Calculated properties

Formula; System; Method; Remark; Result
anatase-type TiO2 containing 1 oxygen vacancy and 2 Ti-site Al for every 32 formula units; energetically most favorable arrangement found, stress-free cell (C2/m), referred to ideal anatase axes with a ≤ b, mechanically clamped single-domain response at 0 K; GGA-PBEsol; the same calculation in r2SCAN+rVV10 missed its lab check; "b-axis relative permittivity between −1 and +1 MV/cm 57.2; electric-field-induced polarisation in the b direction under 1 MV/cm 4.98 μC/cm²; dielectric energy density at an applied field of 1 MV/cm in the b direction 2.47 J/cm³"
perovskite CaTiO3 with 2 Na for Ca and 2 Nb for Ti in 8 formula units; one quasi-random cell, stress-free, space group P1, pseudocubic axes a ≤ b ≤ c, single domain at 0 K and fixed strain; GGA-PBEsol; "the same calculation in r2SCAN+rVV10 missed its lab check; the perovskite cell's tilts and polarity may come from its cation order; the cell is polar, so this may be a frozen ferroelectric's response; r2SCAN+rVV10 overestimates undoped CaTiO3's permittivity"; "large-signal εr (E ∥ a, ±1 MV/cm) 135; induced dipole moment per unit volume along a at 1 MV/cm (stiffer bias polarity) 10.09 μC/cm²; dielectric energy density under 1 MV/cm applied in the less polarizable sense along a 4.46 J/cm³; change in a-axis polarization from 0 to 1 MV/cm for the field polarity with the larger response 13.63 μC/cm²; energy stored per unit volume at 1 MV/cm along a, in the more easily polarised sense 5.72 J/cm³"
(001)-oriented SrTiO3/SrHfO3 perovskite superlattice; stacking 3/1, all stresses relaxed, Pc structure, pc axes a ≤ b, single-domain state at 0 K, cell shape and size fixed; DFT-LDA; "the same calculation in r2SCAN+rVV10 missed its lab check; functionals disagree on how polar it is; the cell is polar, so this may be a frozen ferroelectric's response; omits the quantum motion that keeps real SrTiO3 non-polar"; "effective dielectric permittivity across the layers for a field swing of ±1 MV/cm 85.5; polarization induced by 1 MV/cm normal to the layers, in the stiffer sense 7.45 μC/cm²; stored electrical energy per unit volume at 1 MV/cm normal to the layers, in the stiffer sense 3.66 J/cm³; field-induced polarization under 1 MV/cm applied normal to the layers, in the softer field sense 7.51 μC/cm²; dielectric energy density at 1 MV/cm normal to the layers, softer field direction 3.69 J/cm³"
perovskite SrTiO3 with 1 In for Ti and 1 Nb for Ti in 8 formula units; lowest arrangement found, stress-free, space group P1, pseudocubic axes a ≤ b ≤ c, single domain at 0 K and fixed strain; DFT-LDA; "the same calculation in r2SCAN+rVV10 missed its lab check; seems to include a switch that may be irreversible; the cell is polar, so this may be a frozen ferroelectric's response; omits the quantum motion that keeps real SrTiO3 non-polar"; "c-axis large-signal dielectric constant κ for a ±1 MV/cm field swing 173; induced polarization P_ind at E = 1 MV/cm (along c, stiffer polarity) 12.70 μC/cm²; energy-storage density W at E = 1 MV/cm (E ∥ c, stiffer polarity) 4.46 J/cm³; polarization change ΔP from 0 to 1 MV/cm along the softer of the ±c directions 17.67 μC/cm²; U_stored (E = 1 MV/cm, E ∥ c, softer polarity) 4.43 J/cm³"
BaZrO3 perovskite with 2 Er on Zr sites and 1 oxygen vacancy per 8 f.u.; lowest-energy configuration found, zero stress, Pmm2, pseudocubic axes a ≤ b ≤ c, single domain at 0 K, clamped strain; DFT-LDA; "not checked against measurements; the cell is polar, so this may be a frozen ferroelectric's response"; "large-signal εr (E ∥ a, ±1 MV/cm) 42.9; Pa(1 MV/cm) − Pa(0) 3.71 μC/cm²; stored energy density at 1 MV/cm along a 1.85 J/cm³"
CaTiO3 (perovskite, 8 f.u. cell, 1 Na in place of Ca, 1 Ta in place of Ti); one special quasirandom structure, stress-free geometry, space group P1, pseudocubic a ≤ b ≤ c, mechanically clamped single domain at 0 K; GGA-PBEsol; "the same calculation in r2SCAN+rVV10 missed its lab check; the perovskite cell's tilts and polarity may come from its cation order; seems to include a switch that may be irreversible; the cell is polar, so this may be a frozen ferroelectric's response; r2SCAN+rVV10 overestimates undoped CaTiO3's permittivity"; "b-axis relative permittivity between −1 and +1 MV/cm 165; b-axis induced polarization at E = 1 MV/cm (stiffer bias polarity) 11.49 μC/cm²; b-axis energy storage density (ESD) at 1 MV/cm in the stiffer sense 4.36 J/cm³; induced polarization ΔP at E = 1 MV/cm in the more polarizable sense of b 17.50 μC/cm²; energy storage density at 1 MV/cm along b, in the softer direction 4.58 J/cm³"
rutile-type TiO2 with 2 substitutional La on the Ti sublattice and 2 interstitial Li per 8-formula-unit cell; stress-free P1 phase, most stable arrangement tested, ideal rutile frame with a ≤ b, single-domain state at fixed strain and 0 K; DFT-LDA; "the same calculation in r2SCAN+rVV10 missed its lab check; the rutile cell is partly reconstructed; another form of the cell is lower in this method; undoped rutile TiO2 comes out much too soft"; "large-signal εr (E ∥ a, ±1 MV/cm) 21.4; Pa(1 MV/cm) − Pa(0) 1.81 μC/cm²; stored energy density at 1 MV/cm along a 0.90 J/cm³"
perovskite BaZrO3 with 1 Zn for Zr and 2 La for Ba in 8 formula units; lowest arrangement found, stress-free, space group P1, pseudocubic axes a ≤ b ≤ c, single domain at 0 K and fixed strain; DFT-LDA; "not checked against measurements; the cell is polar, so this may be a frozen ferroelectric's response"; "b-axis relative permittivity between −1 and +1 MV/cm 44.6; b-axis induced polarization at E = 1 MV/cm (stiffer bias polarity) 3.66 μC/cm²; b-axis energy storage density (ESD) at 1 MV/cm in the stiffer sense 1.80 J/cm³; induced polarization ΔP at E = 1 MV/cm in the more polarizable sense of b 4.06 μC/cm²; energy storage density at 1 MV/cm along b, in the softer direction 2.07 J/cm³"
rutile TiO2 with 4 Ti replaced by V, plus 1 Ti vacancy, per 16 formula units; stress-free C2 phase, most stable arrangement tested, ideal rutile frame with a ≤ b, single-domain state at fixed strain and 0 K; GGA-PBEsol; "the same calculation in r2SCAN+rVV10 missed its lab check; functionals disagree on how polar it is; seems to include a switch that may be irreversible; the cell is polar, so this may be a frozen ferroelectric's response; undoped rutile TiO2 comes out much too soft"; "b-axis relative permittivity between −1 and +1 MV/cm 242; b-axis induced polarization at E = 1 MV/cm (stiffer bias polarity) 14.51 μC/cm²; b-axis energy storage density (ESD) at 1 MV/cm in the stiffer sense 6.15 J/cm³; induced polarization ΔP at E = 1 MV/cm in the more polarizable sense of b 28.20 μC/cm²; energy storage density at 1 MV/cm along b, in the softer direction 6.15 J/cm³"
RP-structured Ca4Zr3O10; (001) film at +2% biaxial strain, space group Pc, the ideal Ruddlesden-Popper cell's axes a ≤ b, single domain at 0 K and fixed strain; GGA-PBEsol; "not checked against measurements; the Ruddlesden-Popper cell can't hold tilts that may lower it; the cell is polar, so this may be a frozen ferroelectric's response"; "large-signal εr (E ⊥ film plane, ±1 MV/cm) 23.2; out-of-plane polarization change ΔP⊥ under a field of 1 MV/cm applied in the stiffer sense 1.95 μC/cm²; out-of-plane energy storage density at 1 MV/cm (stiffer polarity) 0.97 J/cm³"
SrZrO3 perovskite (1 Al replacing Zr, 1 H interstitial, 8-f.u. cell); most favorable arrangement found, cell and ions relaxed, space group P1, pseudo-cubic axes with a ≤ b ≤ c, monodomain fixed-strain response at 0 K; r2SCAN+rVV10 with PBEsol's Born charges and ε∞; "not checked against measurements; the cell is polar, so this may be a frozen ferroelectric's response"; "c-axis large-signal dielectric constant κ for a ±1 MV/cm field swing 37.3; induced polarization P_ind at E = 1 MV/cm (along c, stiffer polarity) 3.21 μC/cm²; energy-storage density W at E = 1 MV/cm (E ∥ c, stiffer polarity) 1.59 J/cm³; polarization change ΔP from 0 to 1 MV/cm along the softer of the ±c directions 3.23 μC/cm²; U_stored (E = 1 MV/cm, E ∥ c, softer polarity) 1.61 J/cm³"
Hf-site-substituted SrHfO3 in the perovskite structure (1 Ce per 8 f.u.); single-domain P-1 phase at 0 K, strain fixed at the stress-free geometry, pseudocubic a ≤ b ≤ c; r2SCAN+rVV10 with PBEsol's Born charges and ε∞; not checked against measurements; "large-signal εr (E ∥ a, ±1 MV/cm) 31.1; Pa(1 MV/cm) − Pa(0) 2.67 μC/cm²; stored energy density at 1 MV/cm along a 1.33 J/cm³"
Hf-site-substituted SrHfO3 in the perovskite structure (4 Sn per 8 f.u.); 1 SQS cell, unstressed, sp. gr. P-1, apc ≤ bpc ≤ cpc, monodomain, 0 K, const. strain; DFT-LDA; not checked against measurements; "large-signal εr (E ∥ a, ±1 MV/cm) 21.1; Pa(1 MV/cm) − Pa(0) 1.78 μC/cm²; stored energy density at 1 MV/cm along a 0.89 J/cm³"
perovskite SrZrO3 with 1 Zn for Zr and 2 Ta for Zr in 8 formula units; lowest arrangement found, stress-free, space group P-1, pseudocubic axes a ≤ b ≤ c, single domain at 0 K and fixed strain; r2SCAN+rVV10 with PBEsol's Born charges and ε∞; not checked against measurements; "b-axis relative permittivity between −1 and +1 MV/cm 39.9; electric-field-induced polarisation in the b direction under 1 MV/cm 3.44 μC/cm²; dielectric energy density at an applied field of 1 MV/cm in the b direction 1.73 J/cm³"
anatase TiO2 with 1 Gd for Ti and 1 Ta for Ti in 16 formula units; lowest arrangement found, stress-free, space group P1, the ideal anatase cell's axes a ≤ b, single domain at 0 K and fixed strain; r2SCAN+rVV10 with PBEsol's Born charges and ε∞; "this method missed its lab check; seems to include a switch that may be irreversible; the cell is polar, so this may be a frozen ferroelectric's response"; "b-axis relative permittivity between −1 and +1 MV/cm 81.2; b-axis induced polarization at E = 1 MV/cm (stiffer bias polarity) 4.71 μC/cm²; b-axis energy storage density (ESD) at 1 MV/cm in the stiffer sense 2.33 J/cm³; induced polarization ΔP at E = 1 MV/cm in the more polarizable sense of b 9.49 μC/cm²; energy storage density at 1 MV/cm along b, in the softer direction 2.82 J/cm³"
(111)-oriented BaTiO3/BaSnO3 perovskite superlattice; 3/1 cation-plane period, relaxed to zero stress, C2 symmetry, pseudocubic axes a ≤ b ≤ c, monodomain at 0 K with the strain fixed; r2SCAN+rVV10 with PBEsol's Born charges and ε∞; "this method missed its lab check; functionals disagree on whether it's polar; the cell is polar, so this may be a frozen ferroelectric's response"; "effective dielectric permittivity across the layers for a field swing of ±1 MV/cm 75.6; induced dipole moment per unit volume perpendicular to the layers at 1 MV/cm 6.60 μC/cm²; stored energy density U at 1 MV/cm along the stacking direction 2.93 J/cm³"